Computed values

At the HSE06 on r2SCAN geometries level, an O atom (bonded to 1 Ga and 3 Zn at 1.83 to 2.13 Å) in a-InGaZnO4 (sample 5, generated by quenching, no defect introduced) (remark: such values missed their lab check; a learned potential made the glass) shows a ¹⁷O quadrupolar coupling constant C_Q of -4.16 MHz. According to transition-state theory on ωB97M-V//r2SCAN+rVV10, the reaction O-H* + SiMe(OMe)3 → O-SiMe(OMe)2* + MeOH (first ligand exchange) on silanol-terminated SiO2(101) in the α-cristobalite structure, α_OH = 4.9 OH/nm² (single silanols only) (surface cell area 1.63 nm²) (remark: r2SCAN+rVV10 missed its lab check on barriers; a higher saddle may lie on the way) has a log10(k/s⁻¹) from the adsorbed state at 100 °C of -4.3, a log10(k/s⁻¹) from the adsorbed state at 200 °C of -1.0, a log10(k/s⁻¹) from the adsorbed state at 300 °C of 1.1 and a log10(k/s⁻¹) from the adsorbed state at 400 °C of 2.6.